Computed values

MACE-MPA-0 (machine-learned potential) predicts that the (010) surface of VO2 [P-1] (10.0 Å film) has a specific surface energy of 0.55 J m-2.

LDA predicts that monoclinic PdGeBi(100) surface [No. 12] (slab thickness = 17.5 Å) has a near-Fermi-level density of states (DOS, window half-width ≈ 0.2 eV) of 0.391 states/eV per atom.

PBEsol predicts that triclinic Mo₂RuTe₄(001) surface [No. 2] (slab thickness = 14.1 Å) (remark: doubtful: the gap is so narrow that the bands may be crossed or inverted) has a calculated minimum direct band gap of 0.228 eV.

HSE06 predicts that orthorhombic RbLiH₂Br₄ [No. 23] has an average electron effective mass of 0.40 m0.

PET-OMat-S (machine-learned potential) predicts that a neutral Si-on-Te antisite (site 2 of 2) in Sc8SiAs3Te4 [R-3m] (32-atom cell, from the pure elements) has a ΔE_f of 1.49 eV.

r2SCAN predicts that a neutral calcium vacancy in rhombohedral CsCaN₃O₆ [No. 146] (44-atom cell, chemical potentials of the pure elements) has a ΔE_f of 9.03 eV.

r2SCAN gives rhombohedral FrLuS₂ [No. 166] a B_0 of 47 GPa.

r2SCAN predicts that cubic Cr₂Pt₆B(111) surface [No. 225] (slab thickness = 18.4 Å) has a workfunction of 5.53 eV.

PBEsol predicts that the (10-10) surface of CdGa2HfO6 [P-3m1] (11.9 Å film) has a calculated bandgap energy of 1.22 eV.

HSE06+D3(BJ) predicts that rhombohedral Ca₃Sb₂S₄Te₂ [No. 166] has a calculated largest energy gap near the Fermi level of 1.392 eV and a calculated energy of the lowest unoccupied state relative to the highest occupied state of 1.392 eV.

HSE06 predicts that a substitutional gold impurity at the titanium site in cubic Ti₃Pt [No. 223] (1/24 substitution) (remark: doubtful: it includes the strain energy of another functional's geometry) has a substitutional energy of -0.29 eV.

r2SCAN gives a neutral zinc antisite on the bismuth site in cubic Ti₆ZnBi [No. 200] (32-atom cell, chemical potentials of the pure elements) a ΔE_f of -0.04 eV.

rev-vdW-DF2 gives tetragonal Rb₂PdBr₄Cl₂(101) surface [No. 139] (slab thickness = 11.8 Å) a CBM depth below vacuum of 5.39 eV.

SG4 gives Cd2Hg2ZnSe5 [I-4m2] a calculated bandgap energy of 0.00 eV.

PBEsol predicts that a neutral platinum vacancy in hexagonal TiPtAl [No. 194] (36-atom cell, chemical potentials of the pure elements) has a ΔE_f of 3.18 eV.

MACE-MPA-0 (machine-learned potential) predicts that rhombohedral Y₃Au₂Al₇ [No. 166] has a formation energy of -0.58 eV/atom.

PBEsol predicts that tetragonal Nb₅IrRh₄(101) surface [No. 123] (slab thickness = 5.6 Å) has a near-Fermi-level density of states (DOS, window half-width ≈ 0.2 eV) of 1.105 states/eV per atom.

SG4 predicts that rhombohedral Sr₄Zn₃HgO₈ [No. 166] has a calculated bandgap energy of 2.35 eV.

PET-MAD-S 1.6 (machine-learned potential) gives tetragonal HfNb₂N(100) surface [No. 129] (slab thickness = 6.5 Å) a specific surface energy of 2.69 J m-2.

HISS predicts that a neutral niobium vacancy (8-fold site) in tetragonal Nb₃Ru₅B₂ [No. 127] (40-atom supercell) has a near-Fermi-level density of states (DOS, window half-width ≈ 0.4 eV) of 0.254 states/eV per atom.

vdW-DF2 gives hexagonal Ti₅Si₃ a near-Fermi-level density of states (DOS, window half-width ≈ 0.4 eV) of 0.737 states/eV per atom.

r2SCAN+rVV10 gives a (10-10) film of MgYTl (about 13 Å thick, with Au for the outermost Tl) a near-Fermi-level density of states (DOS, window half-width ≈ 0.2 eV) of 0.417 states/eV per atom.

HSE06 gives Ga4Al3Sb7 [P1] a calculated largest energy gap near the Fermi level of 1.347 eV and a calculated energy of the lowest unoccupied state relative to the highest occupied state of 1.347 eV.

HSE06+D3(BJ) gives VSn2S4Se2 [C2/m] a magnetization M of 0.11 μ_B/atom.